Calculated properties

Compound	Case	Method	Remark	Result
reaction Rh(acac)(CO)2* + O* → Rh(CH3C(O)CHC(CH2)O)(CO)2* + OH* on Rh(111)	acac: acetylacetonate	optB88-vdW//rev-vdW-DF2	this method puts whole depositions too far uphill	reaction energy with each species adsorbed separately -0.11 eV
H atom transfer from adsorbed CH3CHCH to the Al-terminated Al3Ti(110) surface, leaving CH3CCH*	-	rev-vdW-DF2	this method missed its lab check	barrier height from the adsorbed reactant to the transition state 0.59 eV